Simulation summary

clean (10-10)-oriented AlN surface, C atom (bonded to 3 H and N; one of 6 alike) of adsorbed HfCp(NMe2)3 (with a ligand detached from its metal), coverage 0.59 per nm² | PBEsol ΔSCF on r2SCAN+rVV10 geometries (remark: not checked against measurements; partly dissociated, with a bond stretched by over 18%; at best metastable, as a reacted form is lower) | C 1s BE shift with respect to C attached to 3 H and one N in the free CpHf(NMe2)3 molecule: 0.06 eV
hydroxylated α-Al2O3(0001) slab carrying 15.3 bridging OH groups per square nanometer of surface, C atom (in C7H11NZr; bonded to 3 H and N; one of 2 alike) of the adsorbed product of the step O-H* + O-Zr(C5H5)(NMe2)2* → (O)2Zr(C5H5)(NMe2)* + HNMe2 (earlier: ZrCp(NMe2)3 binds at O-H and loses NMe2 as HNMe2), coverage 0.73 per nm² | r2SCAN ΔSCF on r2SCAN+rVV10 geometries (remark: not checked against measurements; the product may have lower forms) | carbon 1s binding energy minus that of carbon bonded to 3 hydrogen atoms and one nitrogen atom in gaseous ZrCp(NMe2)3: -1.35 eV | initial-state part of the C 1s shift (relative to C bonded to 3 H and N in gaseous ZrCp(NMe2)3): -0.62 eV | final-state contribution to the C 1s core-level binding-energy shift relative to C bonded to 3 H and N in gas-phase ZrCp(NMe2)3: -0.73 eV
bare (111)-oriented rhodium surface, C atom (in CO; bonded to O, and to Rh of the surface) of reacted Cr(CO)6 (split into C4CrO4 (on Rh) and 2 × CO (on Rh)), coverage 1.01 per nm² | PBEsol ΔSCF on r2SCAN+rVV10 geometries (remark: not checked against measurements; other products may be lower) | C 1s CLS with the bare substrate's work function added, vs. gaseous Cr(CO)6 (C site bonded to O and Cr): -2.27 eV
surface-hydroxylated m-ZrO2(-111) (4.5 OH_br/nm²), C atom (bonded to H, N and C) of intact adsorbed pyrrole, coverage 0.75 per nm² | HSE06 ΔSCF on r2SCAN+rVV10 geometries (remark: not checked against measurements) | core-level C 1s binding-energy shift (relative to C bonded to H, N and C in gaseous pyrrole): -0.74 eV